## ZrTiGeSi3 (C2)
r2SCAN+D3(BJ) results
calculated energy band gap: 0.00 eV

## Sr2CuPdCl8 (Fmmm)
DFT (r2SCAN) results
remark: not the ground state
calculated energy band gap: 0.58 eV

## Pd3HgO6 (Cmmm)
hybrid DFT (HSE06) results
calculated energy band gap: 1.21 eV

## W2SnS5Te (Cm)
HISS results
calculated energy band gap: 0.93 eV

## CaBi2TiO6 (R3), P = 6 GPa
DFT (PBEsol) results
calculated energy band gap: 2.81 eV

## rhombohedral Ca3SiO5 (R3m), ε_[0001] = +0.5%, uniaxial
M06-2X results
calculated energy band gap: 7.08 eV

## Ga2SiS (I-42d), under uniaxial strain of +2% in the [100] direction, other dimensions fixed
hybrid DFT (HSE06) results
calculated energy band gap: 2.00 eV

## RuPdSi2 (Fm-3m), on the lattice of RuPdGa2
SCAN+rVV10 results
calculated energy band gap: 0.00 eV

## MgMn3SeTe3 (C2), in the MgMn3STe3 lattice
PBEsol+DMFT results
calculated energy band gap: 2.32 eV

## HfV3Ga2N2 (P3m1)
hybrid DFT (HSE06) results
calculated energy band gap: 0.00 eV

## Cd2Si2P3Sb (C2)
hybrid DFT (HSE06) results
calculated energy band gap: 1.48 eV

## BaMnSi (P4/nmm)
PBEsol+DMFT results
calculated energy band gap: 0.00 eV